{"compound": "PbHgF₄", "space_group": "P2₁/m, #11", "method": "DFT (LDA)", "heat of formation [eV atom⁻¹]": -2.04}